Simulation summary

r2SCAN+rVV10 predicts that the etch step *TiF + HF(g) → *TiF-F + H (on 1 OH) (HF splitting its H-F bond; once the site has reacted with 1 HF) on pristine anatase TiO₂(001) (1.28 nm² cell) has a bond distance of the new Ti–F bond in the final state of 1.84 Å.